Calculated properties

r2SCAN+rVV10 run on La2 O3 Y1 (space group P-3m1, no. 164) finished: theoretical density = 7.27 g/cm³, formation energy ΔE_cp relative to the most competing phases = 41 meV atom⁻¹, cohesion energy = 6.72 eV/atom, DOS at the Fermi level = 0.47 per eV per atom
r²SCAN run on Ga1 Mg4 Nb1 Rh4 (space group Amm2, no. 38) finished: theoretical density = 7.14 g/cm³, formation energy ΔE_cp relative to the most competing phases = 29 meV atom⁻¹, cohesion energy = 4.34 eV/atom, DOS at the Fermi level = 0.40 per eV per atom
r²SCAN run on As1 Co1 V1 (space group Pnma, no. 62) finished: theoretical density = 7.95 g/cm³, formation energy ΔE_cp relative to the most competing phases = -1 meV atom⁻¹, cohesion energy = 4.53 eV/atom
r²SCAN run on Ga2 Pd1 Pt1 (space group Fm-3m, no. 225) finished: theoretical density = 12.46 g/cm³, cohesion energy = 4.42 eV/atom, DOS at the Fermi level = 0.334 per eV per atom
r²SCAN run on Li5 Mn3 N3 (space group P-62m, no. 189) finished: theoretical density = 3.12 g/cm³, formation energy ΔE_cp relative to the most competing phases = 12 meV atom⁻¹, cohesion energy = 3.44 eV/atom, DOS at the Fermi level = 0.23 per eV per atom
r²SCAN run on rutile niobium(IV) oxide finished: theoretical density = 5.87 g/cm³, formation energy ΔE_cp relative to the most competing phases = 51 meV atom⁻¹, cohesion energy = 6.78 eV/atom, DOS at the Fermi level = 0.48 per eV per atom [lab value: density = 5.9 g/cm³ (rutile type); NbO2 (tetragonal, I41/a): cohesive energy = 6.9272 eV per atom (0 K)]
r2SCAN+rVV10 run on Hf7 Pt8 Sb4 Sn4 (space group I-4m2, no. 119) finished: theoretical density = 12.47 g/cm³, formation energy ΔE_cp relative to the most competing phases = 8 meV atom⁻¹, cohesion energy = 6.26 eV/atom
r²SCAN run on C3 Hf1 Ti2 (space group P-3m1, no. 164) finished: theoretical density = 7.85 g/cm³, formation energy ΔE_cp relative to the most competing phases = 43 meV atom⁻¹, cohesion energy = 7.40 eV/atom, DOS at the Fermi level = 0.13 per eV per atom
r²SCAN run on Bi1 Ni5 Sn1 (space group Cmcm, no. 63) finished: theoretical density = 9.88 g/cm³, cohesion energy = 4.09 eV/atom, DOS at the Fermi level = 0.92 per eV per atom
r²SCAN run on Ba3 F2 Nb8 O11 (space group I4/mmm, no. 139) finished: theoretical density = 6.70 g/cm³, formation energy ΔE_cp relative to the most competing phases = 82 meV atom⁻¹, cohesion energy = 6.47 eV/atom, DOS at the Fermi level = 0.23 per eV per atom
rev-vdW-DF2 run on germanium monoarsenide (GeAs) (space group R3m, no. 160) finished: theoretical density = 5.02 g/cm³, formation energy ΔE_cp relative to the most competing phases = 26 meV atom⁻¹, DOS at the Fermi level = 0.07 per eV per atom [lab value: GeAs (tetragonal high-pressure phase (distorted NaCl), quenched, I4mm): density = 6.1 g/cm³ (X-ray density)]
HSE06+D3 run on Bi1 Br1 S13 Ti6 (space group R3, no. 146) finished: theoretical density = 3.66 g/cm³, formation energy ΔE_cp relative to the most competing phases = 118 meV atom⁻¹
r²SCAN run on In1 La1 Pt1 (space group P-62m, no. 189) finished: theoretical density = 10.35 g/cm³, formation energy ΔE_cp relative to the most competing phases = -62 meV atom⁻¹, cohesion energy = 5.11 eV/atom, DOS at the Fermi level = 0.79 per eV per atom
r²SCAN run on Al17 Ba7 Cu1 Se32 (space group P1, no. 1) finished: theoretical density = 4.10 g/cm³, formation energy ΔE_cp relative to the most competing phases = 47 meV atom⁻¹, cohesion energy = 4.20 eV/atom
r²SCAN run on Cu2CdGeSe3S (space group Cm) finished: theoretical density = 5.43 g/cm³, formation energy ΔE_cp relative to the most competing phases = 9 meV atom⁻¹, cohesion energy = 3.35 eV/atom
r²SCAN run on Al2 Fe1 Pt1 (space group P4/mmm, no. 123) finished: theoretical density = 9.46 g/cm³, formation energy ΔE_cp relative to the most competing phases = 99 meV atom⁻¹, cohesion energy = 5.05 eV/atom, DOS at the Fermi level = 0.27 per eV per atom
r2SCAN+rVV10 run on NaLi2Sr2GaAs2Te2 (space group P21/c) finished: theoretical density = 4.29 g/cm³, formation energy ΔE_cp relative to the most competing phases = 58 meV atom⁻¹, cohesion energy = 3.42 eV/atom
r²SCAN run on Ba1 O4 Pt2 (space group P-1, no. 2), no spin finished: theoretical density = 9.31 g/cm³, cohesion energy = 4.88 eV/atom
r²SCAN run on Al1 Ga5 O12 Sc2 (space group P21, no. 4) finished: theoretical density = 5.12 g/cm³, cohesion energy = 5.65 eV/atom
r²SCAN run on Be4 O7 Zn3 (space group Cmc21, no. 36) finished: theoretical density = 4.69 g/cm³, formation energy ΔE_cp relative to the most competing phases = 50 meV atom⁻¹, cohesion energy = 5.17 eV/atom
r²SCAN run on Ta7Nb12N20 (space group P-6m2) finished: theoretical density = 10.51 g/cm³, formation energy ΔE_cp relative to the most competing phases = 66 meV atom⁻¹, cohesion energy = 7.14 eV/atom, DOS at the Fermi level = 0.15 per eV per atom
r²SCAN run on LiGaBr4 (space group I-4) finished: theoretical density = 3.42 g/cm³, formation energy ΔE_cp relative to the most competing phases = -35 meV atom⁻¹, cohesion energy = 2.86 eV/atom
r2SCAN+rVV10 run on Ni6GaTe8Br3 (space group P-3m1) finished: theoretical density = 6.08 g/cm³, formation energy ΔE_cp relative to the most competing phases = 73 meV atom⁻¹, cohesion energy = 3.48 eV/atom, DOS at the Fermi level = 0.33 per eV per atom
r²SCAN run on La2 O10 Th2 U1 (space group R-3m, no. 166) finished: theoretical density = 8.69 g/cm³, cohesion energy = 7.46 eV/atom